CuAl2PN4 (I-42m) by DFT-r2SCAN → formation energy -1.00 eV/atom
Y2MgSnO6 (P21/c) by DFT-r2SCAN → bulk modulus 163 GPa
Ca2GaZr2N5 (P3m1) by DFT-r2SCAN → volume 13.0 Å³/atom
8H-SiC (P63mc), (11-20) surface by DFT-r2SCAN → surface energy 3.12 J/m2 [lab value: SiC (phase not stated): mean surface energy 2.8 J/m² (ceramic)]
LaScGe2 (Pnma), ISPIN = 1 by DFT-r2SCAN → formation energy -0.87 eV/atom
Ba4ScCrRu2O12 (P4/mmm) by DFT-r2SCAN → largest atomic moment 2.27 μB, magnetisation 0.13 T, lead of parallel spins over the best other order -174 meV per magnetic atom
MgSiO2(CO3) (P21) by r²SCAN+rVV10 → density 2.89 g/cm³, energy above competing phases 47 meV/atom, cohesive energy 6.08 eV/atom
Sn2SbO6 (P21) by r²SCAN+rVV10 → magnetic moment 0.00 μB/atom